Computed values

| Formula | System | Functional | Average Bader charge, before surface modification, on surface Al atoms that receive 1 added Br [e] | Post-modification mean Bader charge of surface Al bound to 1 added Br [e] | Initial mean bond distance to back-bonded Al neighbors, intact bonds, for surface Al that takes up 1 added Br [Å] | Mean d(Al–Al) of intact back bonds, post-modification, surface Al with 1 added Br [Å] |
|---|---|---|---|---|---|---|
| clean Al(110) surface after uptake of 2.2 Br atoms/nm² | periodic surface cell, 0.90 nm² in area | r²SCAN+rVV10 | -0.07 | 0.74 | 2.789 | 2.846 |